Task: estimate the DD-r²SCAN result for nitrogen at the oxygen position in hexagonal lanthana (No. 164) (total spin moment of 0 μB in the +1 charge state and 1 μB in the 0 charge state, with a metastable structure in the +1 charge state) (remark: one charge is never the lowest (negative U); a lower electronic state was found; the carrier changes its orbital on the way; one vibration describes it poorly; the host also self-traps holes; such barriers missed their lab check, and real ones can be far lower).
Answer: hole capture barrier from Marcus theory (initial charge state 0) 0.13 eV

Task: estimate the HSE06 result for a defect pair of phosphorus at the silicon position and a hydrogen interstitial in α-quartz silica (No. 154) (total spin moment of 1 μB in the +1 charge state and 0 μB in the 0 charge state, with a metastable structure in the +1 charge state) (remark: one charge is never the lowest (negative U); other motions may carry the capture; the carrier changes its orbital on the way; one vibration describes it poorly; such barriers missed their lab check, and real ones can be far lower).
Answer: Marcus-theory energy barrier to electron capture, initial charge +1 0.32 eV